- near-interface trivalent silicon (two N back bonds, one O back bond), Si2N2O on Si(001), 3.4 Å into the amorphous Si2N2O from interface 2, total charge +1, reaction: Si-H + H on an anion → bare Si + H2: DFT-r2SCAN (remark: one path at one site in one model; the bonds that change differ from those named; not checked against measurements) transition state (TS) energy with the noninteracting neutral dangling bond, H2 gas molecule and Si valence-band-edge hole as the reference 0.10 eV, energy of the final configuration relative to an isolated uncharged dangling bond, H2 in vacuum and a hole at the valence-band maximum of silicon -0.63 eV